DFT results

AgGa$_{2}$NaTe$_{4}$ (I$\bar{4}$, no. 82) / PBEsol / lowest Γ-point phonon frequency excluding acoustic modes (imaginary reported as negative) 20.64 cm^-1
lanthanum orthoantimonate (I4$_{1}$/a, no. 88) / r2SCAN / lowest Γ-point phonon frequency excluding acoustic modes (imaginary reported as negative) 85.10 cm^-1 / direction-averaged optical dielectric constant 4.033 / polarization-averaged long-wavelength refractive index 2.008 / refractive index difference n$_{e}$ − n$_{o}$ -0.021
Ag$_{2}$AsGaO$_{4}$ (P$\bar{3}$m1, no. 164) / r2SCAN / lowest Γ-point phonon frequency excluding acoustic modes (imaginary reported as negative) -178.8 cm^-1
AlAs$_{4}$Ga$_{2}$In (Amm2, no. 38), -1% [100] uniaxial strain / r2SCAN / lowest Γ-point phonon frequency excluding acoustic modes (imaginary reported as negative) 49.73 cm^-1
Ba$_{2}$HN$_{2}$ (C2/c, no. 15), -2% equibiaxial strain in (001) / SevenNet-0 (machine-learned potential) / lowest Γ-point phonon frequency excluding acoustic modes (imaginary reported as negative) 63.80 cm^-1
B$_{4}$MoNbV$_{2}$ (Amm2, no. 38) / PET-MAD-S 1.6 (machine-learned potential) / lowest Γ-point phonon frequency excluding acoustic modes (imaginary reported as negative) 203.4 cm^-1
AlAs$_{2}$B (R3m, no. 160), -1% [1$\bar{1}$00] uniaxial strain / PBEsol / lowest Γ-point phonon frequency excluding acoustic modes (imaginary reported as negative) 83.55 cm^-1
tetragonal perovskite potassium niobium oxide, -4.5% [001] uniaxial strain / LDA / lowest Γ-point phonon frequency excluding acoustic modes (imaginary reported as negative) -235.0 cm^-1
tungstenite (tungsten disulphide) (P6$_{3}$/mmc, no. 194), -4.5% [1$\bar{1}$00] uniaxial strain / r²SCAN+D3(BJ) / lowest Γ-point phonon frequency excluding acoustic modes (imaginary reported as negative) 25.23 cm^-1
Nb$_{3}$S$_{7}$SeSn (P3m1, no. 156) / r²SCAN+D3(BJ) / lowest Γ-point phonon frequency excluding acoustic modes (imaginary reported as negative) -41.27 cm^-1
calcium pyroniobate (C2/m, no. 12) / PBEsol / lowest Γ-point phonon frequency excluding acoustic modes (imaginary reported as negative) 78.65 cm^-1 / direction-averaged optical dielectric constant 3.617 / lattice thermal conductivity at 300 K, averaged over x, y and z 4.592 W/m·K / isotropic average of the lattice thermal conductivity tensor at 300 K in the absence of isotopic disorder 4.600 W/m·K / polarization-averaged long-wavelength refractive index 1.902 [experiment: Ca2Nb2O7 (P21): refractive index 2.17 (single crystal, greatest principal value)]
hexagonal palladium monotelluride, +0.5% equibiaxial strain in (0001) / rev-vdW-DF2 / lowest Γ-point phonon frequency excluding acoustic modes (imaginary reported as negative) 81.24 cm^-1
BiCuGe (F$\bar{4}$3m, no. 216) / PBEsol / lowest Γ-point phonon frequency excluding acoustic modes (imaginary reported as negative) 85.31 cm^-1
PPbSr (P4/nmm, no. 129), under 1.5 GPa / r2SCAN / lowest Γ-point phonon frequency excluding acoustic modes (imaginary reported as negative) 40.60 cm^-1
CuGaPdZn (F$\bar{4}$3m, no. 216) / PBEsol / lowest Γ-point phonon frequency excluding acoustic modes (imaginary reported as negative) 122.4 cm^-1
orthorhombic SiS2 (Ibam), +3% uniaxial strain along [100] / PBEsol+D3(BJ) (remark: doubtful: it relaxed to a cell whose proportions differ from the given one's by over 8%) / lowest Γ-point phonon frequency excluding acoustic modes (imaginary reported as negative) 86.52 cm^-1
Ga$_{2}$Mg$_{3}$Rh (Immm, no. 71), +2% [100] uniaxial strain / MACE-MPA-0 (machine-learned potential) (remark: doubtful: it relaxed to a cell whose proportions differ from the given one's by over 8%) / lowest Γ-point phonon frequency excluding acoustic modes (imaginary reported as negative) 68.70 cm^-1
TiNb3C2P2 (P3m1) / PET-MAD-S 1.6 (machine-learned potential) / lowest Γ-point phonon frequency excluding acoustic modes (imaginary reported as negative) 118.1 cm^-1
EuLa2Ga3 (P4/mmm) / PBEsol / lowest Γ-point phonon frequency excluding acoustic modes (imaginary reported as negative) 59.70 cm^-1
SnGeSSe (Pmmn), at 1.5 GPa / PBEsol / lowest Γ-point phonon frequency excluding acoustic modes (imaginary reported as negative) -41.49 cm^-1
AgMgNaSiTe$_{4}$ (I$\bar{4}$, no. 82) / HSE06 / lowest Γ-point phonon frequency excluding acoustic modes (imaginary reported as negative) 28.20 cm^-1
yttrium tantalate (I$\bar{4}$m2, no. 119) / LDA / lowest Γ-point phonon frequency excluding acoustic modes (imaginary reported as negative) 49.72 cm^-1 / direction-averaged optical dielectric constant 4.528 / polarization-averaged long-wavelength refractive index 2.128 / refractive index difference n$_{e}$ − n$_{o}$ -0.110
tin sesquisulfide (P$\bar{3}$m1, no. 164) / LDA / lowest Γ-point phonon frequency excluding acoustic modes (imaginary reported as negative) 57.31 cm^-1
IrRbS$_{2}$ (R$\bar{3}$m, no. 166), lattice fixed to that of KIrS$_{2}$ / PBEsol / lowest Γ-point phonon frequency excluding acoustic modes (imaginary reported as negative) 93.11 cm^-1 / direction-averaged optical dielectric constant 9.444 / polarization-averaged long-wavelength refractive index 3.073